Calculated properties

Pd5CuAu4 (space group P4/mmm) by r²SCAN => reflectance (450 nm) 52 %, reflectance (550 nm) 58 %, reflectance (633 nm) 61 %, reflectance (650 nm) 62 %
monoclinic Cd₂RbCs₃Ge₂ (space group Pm) by r²SCAN => electron mass (at 8° from [10−1]) 0.48 m_e, electron mass (along b) 0.51 m_e, electron mass (at 6° from [101]) 0.75 m_e
monoclinic UTl₂GeS₄ (space group P2/m) by r²SCAN+rVV10 => volume 25.3 Å³/atom
TlBeGaBr4 (space group P21/m) by HSE => calculated band gap 3.68 eV